Task: estimate the RPA@r2SCAN result for rhombohedral CdAlPTe [R3m].
Answer: heat of formation -0.5 eV per atom

Task: estimate the r2SCAN result for orthorhombic RuWO₅ [Amm2] (biaxial ε∥ = +1.5%, (100) plane).
Answer: longest Ru–neighbour distance in the first coordination sphere 2.119 Å and out-of-plane strain ε⊥ for the (100) orientation -0.164 %

Q: What does r2SCAN give for InAlO3 [R3c] (on the lattice of BiAlO3)?
A: The shear modulus (VRH average) is 81.54 GPa, the Young's modulus (Voigt–Reuss–Hill average) is 201.4 GPa, the elastic constant C11 is 285.7 GPa, the elastic constant C12 is 100.6 GPa, the elastic constant C13 is 45.28 GPa and the elastic constant C33 is 212.7 GPa.

Q: What does PBEsol give for In2PbMgCl6 [R-3]?
A: The V/N is 28 Å³/atom.

Task: estimate the MACE-MPA-0 (machine-learned potential) result for tetragonal Ru₂NiGa₂ [I4mm].
Answer: bulk modulus B0 194 GPa

Task: estimate the HSE06 result for trigonal NaInTiF₆ [P312].
Answer: theoretical lowest direct band-gap energy E_dir 3.364 eV

Q: What does HSE06 give for hexagonal Zr₆CrSb₂ [P6̄2m] (under uniaxial strain of -1.5% in the [11̄00] direction)?
A: The theoretical energy gap is 0.0 eV.

Task: estimate the MN12-SX result for Ge2S3H2 [R-3] (+1.5% biaxial strain in the (0001) plane).
Answer: theoretical energy gap 3.2 eV